A surface Hf atom (bonded to 7 O; 2.6 Å below the surface's top heavy atom; one of 9 alike) of hydroxylated monoclinic HfO2(-111), with 2.3 terminal OH, 2.3 bridging OH and 2.3 H2O per nm² was studied in r2SCAN on r2SCAN+rVV10 geometries, where its Bader charge of Hf (ground state) equals 2.64 e, its Bader charge of Hf (with the core hole, counting its charge) equals 2.79 e and its range of the initial-state Hf 4f7/2 shifts over the like atoms (highest less lowest) equals 0.20 eV.

Within r2SCAN on r2SCAN+rVV10 geometries, a Hf atom (bonded to 4 O, and to O of the surface) of intact adsorbed Hf(OMe)4 on am-SiO2 with a surface OH concentration of 4.1 per nm² (coverage = 0.69/nm2) (remark: one small patch, and a learned potential made the glass; the surface is metastable, as it has a lower form) is found to have a Bader charge of Hf (ground state) of 2.57 e, a Bader charge of Hf (with the core hole, counting its charge) of 2.71 e and an adsorbate's gain of Bader electrons with the core hole (which overstates the charge transfer) of 0.14.